First-principles data

ZrTiS4 (P-3m1), +2.4% biaxial strain in the (0001) plane
functional: LDA
lowest optical-branch frequency at the BZ center (negative for an imaginary mode): 20.37 cm⁻¹

WMoN2 (P3m1, No. 156), +1% isotropic strain within the (10-10) plane
functional: PBE
remark: doubtful
average band velocity magnitude at EF: 3.470 10⁵ m/s